We ran mBJ on Rb2ZnO2 (rubidium zinc oxide) in #139 and found that its orientationally averaged effective hole mass (harmonic average) is 2.886 mₑ. When Mg2HgZnSe4 in P-4m2 is calculated with PBEsol, the wavenumber of the lowest-lying optical phonon at the Brillouin zone centre (negative if imaginary) is 24.93 cm^-1.